Computed values

Sn2BeMgP4 [I-4, No. 82] | r2SCAN+rVV10 | modulus of elasticity in shear: 39 GPa | elastic modulus: 99 GPa
ZnLaCsTe3 [Cmcm, No. 63] | HSE06 hybrid DFT | calculated E_gap: 2.32 eV [experimental value: band gap 2.12 eV (orthorhombic, approximate)]
Al9Pd2La3 [Immm, No. 71] | r2SCAN meta-GGA | theoretical density: 5.07 g cm⁻³ | ΔE vs. competing phases: 45 meV per atom | cohesive energy Ec: 4.37 eV per atom | Fermi-level density of states: 0.33 per eV per atom
MgCu2GeTe3S [Cm, No. 8] | r2SCAN+rVV10 | magnetization M: 0.00 μB/atom
SrSiO3 [C2/c, No. 15], temperature: 300 | Boltzmann equation in PET-MAD, on a structure that the potential relaxed and DFT didn't | κC/(κP + κC) at room temperature (phonon BTE, ML potential): 13.21 % | 4-phonon scattering normalised by total scattering for heat-transporting modes at room temperature (phonon Boltzmann equation, MLFF): 7.1 % | phonon MFP at 50% of cumulative κL at room temperature from the Boltzmann transport equation with an MLIP: 20.3 nm | MLIP lattice thermal conductivity in the a direction at room temperature from the phonon BTE: 2.42 W m⁻¹ K⁻¹ | lattice thermal conductivity along the b axis at room temperature from the Boltzmann transport equation with a machine-learning potential: 2.39 W m⁻¹ K⁻¹ | lattice contribution to the c-axis thermal conductivity at room temperature from Boltzmann transport theory with a machine learning potential (MLP): 2.72 W m⁻¹ K⁻¹
RhNi2Nd2 [Cmce, No. 64] | phonons alone in r2SCAN, at 300 K | electron λ_mfp (300 K, r2SCAN, any SOC correction applied): 3.9 nm | resistivity due to phonon scattering at room temperature, calculated with the r2SCAN functional and any correction for spin-orbit interaction: 59.73 micro-ohm cm
Rh6Ti2H [Fm-3m, No. 225] | r2SCAN meta-GGA | phonon-limited resistivity at room temperature along the most conductive direction (r2SCAN, with any spin-orbit correction): 10.31 micro-ohm cm
Al2Te2Se [Cc, No. 9] | r2SCAN+rVV10 | maximum directional lattice thermal conductivity at room temperature from the Boltzmann transport equation with r2SCAN: 6.43 W m⁻¹ K⁻¹